Simulation summary

PBE gives trigonal PdPtFe (P3m1, No. 156) (lattice parameters set to FePtNi values) an intraband plasma frequency ω_p (E ∥ c) of 5.433 eV, a directionally averaged resistivity–mean free path product of 7.029 10⁻¹⁶ Ω m², an in-plane ρ_0 × λ (⊥ c) of 5.868 10⁻¹⁶ Ω m² and a ρ_0λ along c of 11.63 10⁻¹⁶ Ω m².